Within DFT (r2SCAN), PbSi$_5$Ge$_6$ in C222 is found to have a lattice constant a of 5.659 Å, a lattice constant b of 16.98 Å, a lattice constant c of 5.662 Å, a density of 4.781 g/cm³ and a mean distance to the nearest neighbour of 2.428 Å. Within r2SCAN+SOC, Pt5InGe in P4/mmm is found to have a density of states within about 0.2 eV of the Fermi level of 0.452 states/eV per atom.